DFT results

MoF6* → MoF5* + F* over Si-terminated tetragonal MoSi2(112) in the presence of 3.2 N(CH3)2 per nm², 1.24 nm² surface supercell by harmonic transition-state theory on r2SCAN+rVV10//rev-vdW-DF2 (remark: the same calculation in rev-vdW-DF2 missed its lab check on clean surfaces' barriers; any barrier to entering the layer is left out; the saddle is mainly another motion than the bond's breaking; may be too fast, as any rise to the separated fragments isn't counted) → decadic logarithm of the reactive sticking coefficient at 300 °C in the absence of blocking by the layer 0.0
the reaction AlI3* → AlI2* + I* on Al/Ni-terminated NiAl(110) precovered with 7.5 Cl per nm², 0.94 nm² cell by harmonic transition-state theory on RPBE//rev-vdW-DF2 (remark: it may split as it lands; the saddle has no imaginary mode on a rigid slab; may be too fast, as any rise to the separated fragments isn't counted) → log10(kf/s⁻¹) at 200 °C 7.0, log10(kf/s⁻¹) at 300 °C 7.9, log10(kf/s⁻¹) at 400 °C 8.6
surface reaction TiI4* → TiI3* + I* on the silicon-terminated (111) face of C54-phase TiSi2 at an initial N(CH3)2 coverage of 3.7 per nm², 1.36 nm² surface supercell by harmonic transition-state theory on optB88-vdW//rev-vdW-DF2 (remark: the same calculation in rev-vdW-DF2 missed its lab check on clean surfaces' barriers; the surface itself rearranges; the layer rearranges into a higher form than its reference, and a lower one may exist; may be too fast, as any rise to the separated fragments isn't counted) → log10(kf/s⁻¹) at 200 °C -4.0, log10(kf/s⁻¹) at 300 °C -1.3, log10(kf/s⁻¹) at 400 °C 0.6, decadic logarithm of the reactive sticking coefficient at 300 °C in the absence of blocking by the layer -9.9
clean (110) surface of tungsten, band of the W-O stretch of O bonded to Mo and W (mixed with the Mo-O stretch of O bonded to Mo and W; one mode per cell) at the reacting site before the step MoO2Cl* → MoO2* + Cl* (earlier: MoO2Cl2 dissociates at its bond to Cl), 1.1 nm² supercell by PBEsol (remark: other bonds also changed, which the equation doesn't show) → ⟨d⟩ of the stretching bonds 1.944 Å
underdense amorphous InGaZnO4 of density 4.75 g/cm³, O atom (neighbours Zn at 1.91 Å (which has 4 O), In at 2.07 Å (4 O), In at 2.20 Å (5 O); 2.87 Å from the defect) at an O vacancy (charge 0; the missing O was bonded to 3 In; nearest metals In at 1.8 Å, In at 1.9 Å, In at 2.3 Å, Ga at 3.2 Å and Zn at 3.6 Å) by r2SCAN with half a core hole (remark: such values missed their lab check; a learned potential made the glass) → shift in the O K-edge absorption threshold with respect to the same atom without the defect -0.79 eV, centre-of-gravity shift of the O K-edge absorption spectrum with respect to the same atom in the defect-free cell -0.17 eV
amorphous Si2N2O with surface concentrations [NH2] = 1.7 nm⁻², [OH] = 3.4 nm⁻² and [NH] = 3.4 nm⁻², etch step (*NH)2(*O)SiF + HCl(g) → (*NH)2SiClF + *OH (HCl breaking the Si-O back bond), Si site with initial bond lengths Si–F 1.59 Å, Si–O 1.64 Å, Si–N 1.69 and 1.71 Å, 1.64 Å bond cleaved, 1.18 nm² cell by transition-state theory on r2SCAN+rVV10 (remark: this method missed its lab check on barriers; a higher saddle may lie on the way; its edge-sharing tetrahedra may be unusually reactive; one patch of a glass that a learned potential made; one site of one small amorphous model; the surface is metastable, as it has a lower form) → log₁₀ of the barrier-crossing rate (s⁻¹ per free site) from the gas phase at 250 °C and 1 Torr -8.1, log₁₀ of the barrier-crossing rate (s⁻¹ per free site) from the gas phase at 600 °C and 1 Torr -3.8
a 4-atom Ta cluster on monolayer MoSe2, unreacted with the surface by rev-vdW-DF2 (remark: the same calculation in r2SCAN+rVV10 missed its lab check; rests on an intact structure that is metastable against reacting with the surface; the flat form isn't level) → flat-lying to heaped or upright conversion energy -0.88 eV
A-type lanthanum sesquioxide, H_i–Zr_La complex, charge +1, spin 1/2, about C1 symmetry, nucleus: La with 7 O at 2.33 to 2.87 Å and 1 H at 2.69 Å, 2.69 Å from the atom with the most spin by r2SCAN on HSE06 geometries (remark: this charge is never the stable one) → Voronoi spin population of the atom 0.035 electrons
α-quartz silicon(IV) oxide [P3_221], S_O–Ga_Si complex, charge 0, spin 1/2, about C1 symmetry, nucleus: O with 2 Si at 1.61 to 1.62 Å, 3.07 Å from the atom with the most spin by r2SCAN on HSE06 geometries (remark: in a test radical the isotropic part was over 25% off the all-electron value) → ¹⁷O Fermi contact term -4.10 MHz, ¹⁷O anisotropic HFCC A_aniso (A∥ = A_iso + 2A_aniso) -1.86 MHz
cubic Y2O3 [Ia-3], F on O's site next to a vacancy of O, charge 0, spin 1/2, about C1 symmetry by PBEsol on HSE06 geometries → integrated spin density summed over all F sites 0.04 electrons, integrated spin density summed over all O sites 0.29 electrons, integrated spin density summed over all Y sites 0.67 electrons
rutile titanium(IV) oxide [P4_2/mnm], Os_Ti center, total magnetization (μB): 1 for q = -1, 0 for q = -2 by r2SCAN (remark: the spin is unsure; depends on the cell's size; the host also self-traps holes; such barriers missed their lab check, and real ones can be far lower) → classical barrier to hole trapping by the defect in charge state -2, from configuration-coordinate curves 2.36 eV, Marcus barrier for hole capture in charge state -2 1.91 eV
reaction Zr(N(CH3)2)(Cp)* → Zr(N(CH3)2)* + (Cp)* on Al-terminated D023-ZrAl3(110) by rev-vdW-DF2 (remark: this method missed its lab check) → energy barrier for the surface reaction from the adsorbed initial state 2.26 eV
initially bare α-Al2O3(1-102), after replacing 12.3 O per nm² by S, reaction O(surface) + H2S(g) → S(surface) + H2O(g), surface unit cell of 1.22 nm² by rev-vdW-DF2//r2SCAN+rVV10 (remark: not checked against measurements; a rebuilt layer, which a real surface needn't reach) → coverage-averaged reaction energy, 0 → this coverage 0.74 eV, avg. reaction energy, initial coverage 8.2 nm⁻², final coverage as stated 0.84 eV
interstitial H near the interface of monoclinic ZrO2(001) on amorphous SiO2, 0.4 Å into the amorphous SiO2 from interface 1, bonded to 1 O at charge +1, bonded to 2 Zr at charge -1, Fermi level at the VBM of monoclinic ZrO2, against H2 molecules by HSE06 (remark: one site in one model; the H stays a proton, with its electrons on the stack's own atoms; not checked against measurements) → formation energy (q = 0) 1.26 eV
amorphous In-Ga-Zn oxide (In:Ga:Zn = 2:3:1), O atom (bonded to 1 In and 2 Ga; 3.40 Å from the defect) at an O vacancy (charge 0; the missing O was bonded to 1 In and 2 Ga; nearest metals Ga at 1.6 Å, In at 1.7 Å, Ga at 2.8 Å, Ga at 3.2 Å and Ga at 3.6 Å) by r2SCAN (remark: not checked against measurements; a learned potential made the glass; includes a lasting rearrangement of the glass; with the core hole its sign may differ) → O 1s binding energy shift in the initial-state approximation, relative to the O mean in the pristine film 0.29 eV, change in the atom's initial-state O 1s binding energy on introducing the defect -0.05 eV
bare GaSb(110) slab, etch step CH3Cl(g) → CH3 (on 1 Sb) + Cl (on 1 Ga) (CH3Cl breaking its C-Cl bond), 1.58 nm² supercell by rev-vdW-DF2//r2SCAN+rVV10 (remark: not checked against measurements) → energy of adsorption before reaction (negative = favourable) -0.42 eV, E(product) − E(separated reactants) -1.30 eV